DFT results

| Formula | Case | Theory | Remark | Result |
|---|---|---|---|---|
| third transition state in the aqueous cleavage of the Ga-O bond of Ga(OH)2(H2O)-OSi(OH)3 (a cluster model of a silicate of Ga) by HF2⁻ | 3 further explicit waters, etchant at 1 mol/L, a path on which the metal first binds the new group; at this point: H transfer | B3LYP-D4/C-PCM | - | r(Ga–O_leaving) 2.053 Å; absolute value of the imaginary frequency 379 cm^-1 |
| the first transition state in the aqueous cleavage of the Ga-O bond of [Ga(OH)3-OSi(OH)3]⁻ (a cluster model of a silicate of Ga) by HF2⁻ | 3 further explicit waters, etchant at 1 mol/L, a path on which the metal first binds the new group; at this point: Ga-F forms and H transfer | B3LYP-D4/C-PCM | continuum solvation is poor at so high a charge | r(Ga–O_leaving) 1.846 Å; absolute value of the imaginary frequency 63 cm^-1; Ga···F distance for the bond being formed 2.907 Å; angle θ between the incipient bond and the bond to the leaving group (LG) 83 ° |